1. CuKSe (P6_3/mmc, hexagonal): r2SCAN photon energy at which the absorption coefficient reaches 10 μm⁻¹ 3.083 eV, reflectance at 589 nm 18.43 %, optical constant n at 589 nm 2.442, optical constant k at λ = 589 nm 0.355, optical constant n at 193 nm 2.034, optical constant k at λ = 193 nm 1.162
2. Ti2Cr (I4/mmm), +3% biaxial strain in the (001) plane: r2SCAN strain along the (001) plane normal -3.220 %